First-principles data

Crystal  Space group  Case  Method  Result
RbTa3O8  P21/m  no spin  DFT (r2SCAN)  density 6.60 g/cm³; cohesive energy 6.86 eV/atom
K5Br4Cl  I4/m  -  r²SCAN+rVV10  energy of formation -2.04 eV per atom
K2NaGaAs2  Ibam, No. 72  -  G0W0 from r²SCAN (with r²SCAN's spin-orbit coupling added)  calculated least direct gap by G0W0 with spin-orbit coupling 1.99 eV; calculated excess of the least direct gap over the band gap by G0W0 with spin-orbit coupling 0.00 eV
Zn2BeO3  Imm2, No. 44  -  hybrid DFT (HSE06)  calculated band gap 3.57 eV
Ta8B11  Imm2  (120) surface  DFT (r2SCAN)  surface energy 3.14 J/m²
BaSr4O5  I4/m, No. 87  -  DFT (r2SCAN)  volume 18.0 Å³ per atom
Sn5SbTe4  I4/mmm, No. 139  -  r²SCAN+rVV10  surface energy of the lowest termination of the easiest face 0.33 J/m²; work function of the lowest termination of the easiest face 4.46 eV
ZnAl2GeN4  Pmn21, No. 31  ion: Cu, by: interstitial, directions: 1  r²SCAN (on a learned potential's structures, which DFT didn't relax again where its forces were small, with any size correction from that potential's own relaxations)  migration barrier for interstitial Cu along the easiest path 0.557 eV
lanthanum disilicide  P6/mmm, No. 191  (10-11) slab  DFT (r2SCAN)  work function 3.81 eV
RaSi4O9  P321, No. 150  -  DFT (r2SCAN)  net moment 0.00 μB per atom
orthorhombic perovskite lanthanum scandium oxide  -  start: r²SCAN  G0W0 from r²SCAN  excess of the least direct gap over the band gap by G0W0 from r2SCAN 0.00 eV
TlInS2-II  R-3m  -  r²SCAN+rVV10  net moment 0.00 μB per atom